First-principles data

formula	case	functional	remark	O 1s core-level binding energy shift relative to the O average in the defect-free film [eV]
amorphous InGaZnO4 of low density (4.75 g/cm³)	O atom (of a hydroxyl; neighbours Ga at 1.92 Å (which has 4 O), Ga at 1.96 Å (4 O); H at 0.967 Å; 0.97 Å from the defect) at an O vacancy holding two H (charge +2; as one H on metal and a hydroxyl; the missing O was bonded to 2 In and 1 Ga; nearest metals Ga at 1.7 Å, In at 2.0 Å, In at 2.4 Å, Ga at 3.3 Å and Zn at 3.8 Å)	LAK ΔSCF on r2SCAN geometries	a learned potential made the glass; without the cell's charged background, about 0.2 eV higher per unit of positive charge	2.62